| crystal | symmetry | system | theory | remark | result |
|---|---|---|---|---|---|
| beta-tungsten(111) surface | - | 6.9 Å thick film | PBE | - | density of states within about 0.2 eV of the Fermi level 1.008 states/eV per atom |
| Ga2NAs | R3m | - | PBE | - | density of states within about 0.2 eV of the Fermi level 0.143 states/eV per atom |
| CuMgAs(001) surface | P4/nmm | 12.6 Å thick film | LDA | doubtful | density of states within about 0.2 eV of the Fermi level 0.103 states/eV per atom |
| MoFe2B4 | Immm | - | r2SCAN | - | density of states within about 0.2 eV of the Fermi level 0.396 states/eV per atom; spin polarisation near the Fermi level -44.86 %; largest spin moment on one atom 1.108 μB |
| TiTaB2(10-10) surface | R-3m | 3.7 Å thick film | AM05 | - | density of states within about 0.2 eV of the Fermi level 0.638 states/eV per atom |
| 3R-niobium disulfide | - | 2D form, 1-layer | PBEsol | - | density of states within about 0.2 eV of the Fermi level 0.849 states/eV per atom |
| CrCoS2Br2 | Pmm2 | - | rev-vdW-DF2 | doubtful | density of states within about 0.2 eV of the Fermi level 0.204 states/eV per atom; spin polarisation near the Fermi level 36.02 % |
| 1T-chromium ditelluride | P-3m1 | - | r2SCAN+rVV10 | - | density of states within about 0.2 eV of the Fermi level 0.415 states/eV per atom; mean Fermi velocity 6.451 10⁵ m/s; spin polarisation near the Fermi level 31.48 %; largest spin moment on one atom 3.065 μB |